{"compound": "methylated amorphous SiO2 with 2.8 Si-CH3/nm² and 1.4 OH/nm² (model of SiOCH)", "system": "reaction AcOH → OAc* + H* (by O-H scission, opening one of the surface's Si-O bonds; AcOH = acetic acid), 1.45 nm² cell, gas at 10 Pa", "method": "transition-state theory on HSE06-D3(BJ)//r2SCAN+rVV10", "remark": "r2SCAN+rVV10 missed its lab check on sticking probabilities; a lower, reacted state exists; one patch of a glass that a learned potential made; the slab may have a lower form; with estimated vibrations", "log10 k_fwd (k_fwd in s⁻¹, adsorbed reactant) at 250 °C": -3.2}
{"compound": "amorphous Al2O3 surface with an OH density of 7.2 nm⁻²", "system": "reaction [C6H5N]H* + MoO2Cl2 → [C6H5N]MoO2Cl* + HCl at a full inhibitor layer of aniline (bound by aniline + OH* → C6H6N* + H2O; 4.5 per nm²), less one molecule per cell,, 1.11 nm² cell, gas at 10 Pa", "method": "transition-state theory on optB88-vdW//r2SCAN+rVV10", "remark": "not checked against measurements; one patch of a glass that a learned potential made; the slab has a lower form; with estimated vibrations", "log10 k_fwd (k_fwd in s⁻¹, adsorbed reactant) at 400 °C": 7.6}
{"compound": "amorphous Si3N4 with 4.3 NH2 and 4.3 NH per nm²", "system": "reaction Mo(CO)6 → Mo(CO)5* + CO at a full inhibitor layer of pivalic acid (bound by tBuCOOH + NH2* → C5H9O2* + NH3; 3.4 per nm²), 1.16 nm² cell, gas at 10 Pa", "method": "transition-state theory on HSE06-D3(BJ)//r2SCAN+rVV10", "remark": "not checked against measurements; from a constrained structure, not a true saddle; its edge-sharing tetrahedra may be unusually reactive; one patch of a glass that a learned potential made; the slab has a lower form; with estimated vibrations", "log10 k_fwd (k_fwd in s⁻¹, adsorbed reactant) at 250 °C": -48.5}
{"compound": "amorphous HfO2 surface with 6.7 OH groups per nm² after bis(ethylcyclopentadienyl)ruthenium reacts with O-H* to form O-Ru(EtCp)* and release ethylcyclopentadiene", "system": "reaction Ru(EtCp)* + H2 → RuH(EtCp)* + H* (with that H on an atom that held the fragment), 1.19 nm² cell, gas at 10 Pa", "method": "transition-state theory on rev-vdW-DF2//r2SCAN+rVV10", "remark": "not checked against measurements; one patch of a glass that a learned potential made; the adsorbed molecule has a nearly broken bond; the reference surface relaxed to a lower form; with estimated vibrations", "log10 k_fwd (k_fwd in s⁻¹, adsorbed reactant) at 250 °C": 6.3}